Calculated properties

r2SCAN run on amorphous InGaZnO4 of low density (5.24 g/cm³), O atom (neighbours Zn at 1.87 Å (which has 4 O), Zn at 1.97 Å (4 O), In at 2.06 Å (5 O); 2.54 Å from the defect) at interstitial H (charge 0; as H on metal; nearest metals Zn at 1.7 Å, In at 2.2 Å, Zn at 2.5 Å, Ga at 2.8 Å and In at 3.1 Å) (remark: a learned potential made the glass; the structure isn't a minimum in HSE06; this form is never the stable one in HSE06) finished: local s spin magnetization inside the PAW sphere = 0.003 electrons, np↑ − np↓ within the atomic PAW sphere = 0.090 electrons